Simulation summary

compound; symmetry; theory; result
MgNiS4; P2_1/c; r2SCAN; computed direct gap E_g^dir 1.31 eV
BeO3Si; Ama2; r2SCAN0; "computed direct gap E_g^dir 8.09 eV; crystal density 2.36 g/cm3; decomposition energy ΔE_d (compound minus competing phases) 127 meV per atom"
RbLuW2O8; P4/nnc; HSE06; "computed direct gap E_g^dir 5.97 eV; crystal density 6.88 g/cm3"
CuKMoS4; I-4; HSE06; computed direct gap E_g^dir 2.46 eV
Ca2NbO6Rh; P2_1/c; HSE06; computed direct gap E_g^dir 2.71 eV
Na2BaSi2N4; C2; HSE06; "computed direct gap E_g^dir 3.21 eV; crystal density 3.55 g/cm3; decomposition energy ΔE_d (compound minus competing phases) 41 meV per atom"
Cs3FeO3; C2/m; r2SCAN+rVV10; computed direct gap E_g^dir 2.19 eV
CsSrCl3; Cmcm; HSE06; computed direct gap E_g^dir 6.67 eV
Bi2SnTe4; R-3m; r2SCAN+rVV10; computed direct gap E_g^dir 0.71 eV
FeSe5Sr4; P4/nmm; r2SCAN; computed direct gap E_g^dir 0.28 eV
GaHg2Se4Tl; P-42_1c; HSE06; computed direct gap E_g^dir 2.42 eV
NaMnPO4·3H2O; P3; r2SCAN+U+rVV10; computed direct gap E_g^dir 4.07 eV
ZnBe2Pd2S5; I-4m2; r2SCAN; computed direct gap E_g^dir 0.91 eV
B2O6S; P6/mcc; PBE0; "computed direct gap E_g^dir 9.45 eV; crystal density 1.89 g/cm3; decomposition energy ΔE_d (compound minus competing phases) 35 meV per atom"
Ba3Fe2O9Rh; P6_3mc; r2SCANh; "computed direct gap E_g^dir 0.89 eV; crystal density 6.59 g/cm3"
Rb2SiTe4Zn; I-42m; HSE06; computed direct gap E_g^dir 2.07 eV